Computed values

1. Ti2CoCu (010) (#11), 9.0 Å slab: PBEsol density of states within about 0.2 eV of the Fermi level 0.983 states/eV per atom
2. cementite-type Pd3P (010), 11.1 Å slab: PBEsol surface energy 1.49 J/m²
3. CdZnSeTe (#156), neutral V(Zn) center, 36-atom supercell, elemental reference states: PBEsol formation energy 2.46 eV
4. Sc3CdAg2Sn3 (#38): PBE (remark: doubtful: it includes the strain energy of another functional's geometry) energy of mixing from ScAgSn and ScCdSn in the P-62m structure -2.657 meV/atom
5. TaMo3S8 (P-6m2), neutral H interstitial, 36-atom cell: vdW-DF-cx density of states within about 0.4 eV of the Fermi level 0.287 states/eV per atom
6. Ga2Al3P4As (010) (#8), 3.9 Å slab: revPBE (remark: doubtful: it includes the strain energy of another functional's geometry) surface energy 0.57 J/m²
7. Al4PAs2Sb (11-20) (#160), 8.1 Å slab: r2SCAN electron affinity 4.25 eV
8. A15 Cr3Ir, Ru(Ir) center, 12.5% Ru-doped: r²SCAN+rVV10 density of states within about 0.4 eV of the Fermi level 1.306 states/eV per atom